- Σ9(221) Cu with C_i at GB site 1: PET-MAD (a learned potential) segregation energy per defect -0.334 eV, EGB 0.596 J m-2, excess volume 0.412 Å
- Al substituting for Si in plane 3 (site 2, 4 Si neighbors) at the a-Ti₀.₅₀Si₀.₅₀/Si interface, sample 26: a tunnelling model on r²SCAN (VASP, relaxed) log10 of the specific contact resistivity in Ω·cm² -8.94
- Al substituting for Si in atomic layer 1 of the interface between amorphous Pt₀.₅₀Si₀.₅₀ and Si (site 4, coordinated by 2 Pt and 2 Si, sample 3): PET-MAD (a learned potential, unrelaxed) segregation energy relative to the bulk -0.277 eV
- chemisorbed oxygen on Cu(111) with +1% lattice strain: BEEF-vdW (VASP, free layers: 2, k points: 12, layers: 4) Ead of O at 1/4 ML coverage -1.44 eV, E_ads(O) from 1/4 to 1/2 ML -0.197 eV, adsorption energy E_ads of the O added between 1/2 and 1 ML 1.20 eV, Φ(1/4 ML) − Φ(clean) 1.1 eV, ν⊥(O) at 1/4 ML 434 cm⁻¹
- reaction in which SiFI inserts into the bond between H₃Si and OH: OrbMol (a learned potential, on PBE0 structures) prereactive complex binding energy 50.86 kJ mol⁻¹, barrier to insertion 21.47 kJ mol⁻¹
- Si-doped W Σ5(310) GB (tight-site substitution): LDA (SIESTA, unrelaxed, basis: double-ζ polarised, transmission mesh ang: 120) specific grain boundary resistance 1.992 fΩ m²
- Ga for Si in plane 4 (site 1, with 4 Si as neighbours) at a contact of amorphous Ti0.50Si0.50 on Si, sample 6: r²SCAN (VASP, relaxed) segregation energy relative to the bulk -0.377 eV, electron SBH shift 0.667 eV, ΔV (doped − undoped) 1.47 Å3
- Σ19(116) grain boundary in Cu with C in hole 1 and S in hole 2 and C for its roomy atom and S for its tight atom: r2SCAN meta-GGA segregation energy per defect -0.867 eV, EGB -0.606 J m-2, excess volume 1.56 Å, specific grain boundary resistance 0.6778 fΩ m²
- oxygen on Ag(111) at +1% strain: r²SCAN (our DFT code, free layers: 2, k points: 12, layers: 5, vacuum ang: 18) Ead of O at 1/4 ML coverage -0.686 eV, E_ads(O) from 1/4 to 1/2 ML 0.41 eV, adsorption energy E_ads of the O added between 1/2 and 1 ML 1.57 eV, Φ(1/4 ML) − Φ(clean) 1.11 eV, ν⊥(O) at 1/4 ML 371 cm⁻¹
- K diffusion via the O-Si⁴⁺-O pathway in amorphous SiO₂ (model D, site 16, Si-O-Si bond angles of 115° and 123°): r²SCAN (CP2K, relaxed) formation energy (reference: atom in c-Si) -5.23 eV, hop reaction energy (EFS − EIS) 0.822 eV
- Σ7 twist (0001) grain boundary in Ru with C in hole 1 and S for its tight atom: r²SCAN (our DFT code, on a learned potential's structure) specific grain boundary resistance 0.6871 fΩ m²
- In for Si in the film (site 8, with 6 Ti and 2 Si as neighbours) at a contact of amorphous Ti0.50(Si,Ge)0.50 on Si0.5Ge0.5, sample 4: r²SCAN (VASP, relaxed) segregation energy relative to the bulk 0.102 eV, electron SBH shift 0.022 eV, ΔV (doped − undoped) 7.59 Å3
- As substituting for Si in plane 4 (site 1, 4 Si neighbors) at the a-Ti₀.₅₀Si₀.₅₀/Si interface, sample 1: r²SCAN (VASP, relaxed) segregation energy relative to the bulk -0.273 eV, electron SBH shift -0.447 eV, ΔV (doped − undoped) 3.19 Å3
- Σ = 13 (320) CSL boundary in molybdenum (second configuration) containing one carbon impurity in each of interstices 1 and 2: LDA (Quantum ESPRESSO, on a learned potential's structure) segregation energy per defect -2.37 eV, EGB -0.0359 J m-2
- substitutional Ga on Ge site 5 of plane 3, with 2 Ge and 2 Si nearest neighbors, in wide sample 7 of an amorphous Ti₀.₅₀(Si,Ge)0.50 contact to Si₀.₅Ge₀.₅: a tunnelling model on HSE06 (our DFT code, unrelaxed) log10 of the specific contact resistivity in Ω·cm² -9.27
- Σ13(134) GB in Ir: PET-MAD (a learned potential) EGB 1.69 J m-2, excess volume 0.338 Å
- Si jump Si²⁺ → O → Si⁴⁺ in Si(001)/SiO₂ interface model A (across no. 19, Si-O-Si bond angle of 144°): r²SCAN (CP2K, on a learned potential's structure) formation energy (reference: atom in c-Si) 4.03 eV, hop reaction energy (EFS − EIS) 0.0605 eV
- Σ3 (110) twist grain boundary in Mo with substitutional S at the tight site: r²SCAN (CP2K, on a learned potential's structure, mesh ang: 36, transmission mesh ang: 180) specific grain boundary resistance 0.9675 fΩ m²
- sulfur interstitial at site 3 (4 Ti, 2 Ge and 1 Si neighbours) in an amorphous Ti₀.₆₂(Si,Ge)0.38 contact layer on Si₀.₅Ge₀.₅ (sample 3): r²SCAN (VASP, relaxed) segregation energy relative to the bulk -1.81 eV, electron SBH shift 0.015 eV, ΔV (doped − undoped) 16.3 Å3
- oxygen on Pd_ML/Ru(0001) exposed to 30 L O₂ at 400 K: the mean of r²SCAN and BEEF-vdW chemisorption energy of the last oxygen atoms added -0.765 eV, mean adsorption energy of oxygen -0.759 eV
- S substituting for Si in atomic layer 1 of the interface between amorphous Ti₀.₃₃Si₀.₆₇ and Si (site 1, coordinated by 2 Ti and 3 Si, sample 1): r2SCAN meta-GGA ΔV (doped − undoped) 0.470 Å3, energy retained once the dopant has been removed 0.00036 eV, absolute residual volume change after dopant removal 0.13 Å3
- O hopping along Si²⁺-NH(for O)-Si⁴⁺ at a Si(001)/SiO2 interface, model B (across 22: Si-O-Si 151°): r²SCAN (VASP, on a learned potential's structure) formation energy (reference: atom in c-Si) 2.61 eV, hopping barrier 1.38 eV
- Si⁰–Si²⁺–O diffusion pathway for arsenic at the interface between (111) silicon and SiO₂ (model A, entry 8: Si–Si = 2.41 Å, Si–O–Si = 130°) subjected to -5.0% strain: PET-MAD (a learned potential) formation energy (reference: atom in c-Si) 3.34 eV, hop reaction energy (EFS − EIS) 0.759 eV
- reaction in which Al(OH) inserts into the bond between H₃Si and SiH₃: CCSD(T) at the basis limit barrier to insertion 141.80 kJ mol⁻¹, reaction energy ΔE -64.97 kJ mol⁻¹, singlet–triplet gap of the inserting species 295.92 kJ mol⁻¹
- Sn-on-Si substitution with 8 Ti and 1 Si neighbours in the film of the a-Ti₀.₆₂Si₀.₃₈-on-Si contact (site 10, sample 2): PET-MAD (a learned potential, unrelaxed) segregation energy relative to the bulk 1.10 eV
- chemisorbed oxygen on W(110) with +2% lattice strain: r²SCAN (our DFT code) Ead of O at 1/4 ML coverage -4.44 eV, E_ads(O) from 1/4 to 1/2 ML -4.38 eV, adsorption energy E_ads of the O added between 1/2 and 1 ML -3.79 eV, Φ(1/4 ML) − Φ(clean) -0.035 eV, ν⊥(O) at 1/4 ML 505 cm⁻¹
- In substituting for Si in atomic layer 1 of the interface between amorphous Ti₀.₅₀Si₀.₅₀ and Si (site 1, coordinated by 3 Ti and 3 Si, sample 11): HSE06 + spin-orbit coupling segregation energy relative to the bulk -1.65 eV, electron SBH shift 0.0503 eV
- O_ads on Au(111) covered with one monolayer of Pt: PET-MAD (a learned potential) Ead of O at 1/4 ML coverage -2.66 eV, E_ads(O) from 1/4 to 1/2 ML -1.80 eV, adsorption energy E_ads of the O added between 1/2 and 1 ML -0.56 eV, ν⊥(O) at 1/4 ML 352 cm⁻¹
- a (10-11) grain boundary in Ru with S for its tight atom: r²SCAN (CP2K, on a learned potential's structure) specific grain boundary resistance 0.7545 fΩ m²
- O/Ti(1 ML)/Re(0001) (ε = +2%): HSE06 (VASP, free layers: 2, layers: 4) (remark: may be unconverged) Φ(1/4 ML) − Φ(clean) 0.30 eV
- H₃Si-OSiH₃ molecule: MP2 (PySCF) dissociation energy of the Si–O bond 5.850 eV, E(products) − E(reactants) for reaction with one F atom -0.793 eV
- substitutional B on Si site 2 (2 Ge and 2 Si neighbors) in layer 3 of the a-Ti₀.₃₃(Si,Ge)0.67/Si₀.₅Ge₀.₅ interface (sample 1): r2SCAN meta-GGA ΔV (doped − undoped) -12.5 Å3, energy retained once the dopant has been removed -0.00014 eV, absolute residual volume change after dopant removal 0.18 Å3